- hexagonal SrBrF3 (P-6m2): PBE0 (remark: without LO-TO splitting) maximum zone-center phonon frequency (no LO-TO splitting) 489 cm-1
- GaAl2Si4As3 (R3m): r²SCAN+rVV10 net magnetic moment μ 0.00 μB/atom
- rhombohedral HfTiMoC3 (R-3m): DFT (PBEsol) atomic volume 10.7 Å³/atom
- monoclinic Ra2SrMoO6 (C2/m): r²SCAN+U heat of formation -2.79 eV/atom
- orthorhombic BeGeO3 (Aem2): a fit to the RPA's screening (on r²SCAN's bands) range-separation parameter μ 1.39 Å⁻¹
- tetragonal GaAsO4 (I41md): hybrid DFT (HSE06) calculated direct gap Eg^dir 2.38 eV, calculated fundamental gap including spin–orbit effects 2.39 eV
- orthorhombic Sc3AsSe2 (Immm): DFT (r2SCAN) clean-limit λL (r2SCAN, SOC-corrected where applicable) 49 nm, superconducting coherence length in the clean limit 3604 nm, r2SCAN λ⟨ω²⟩ with spin-orbit correction where applied 163 meV², logarithmic moment ω_log of the Eliashberg spectral function at the r2SCAN level, after any spin-orbit correction 18.9 meV
- trigonal Zn3SbTe2 (P3m1), (01-11) face: r²SCAN+rVV10 surface energy 0.43 J m⁻²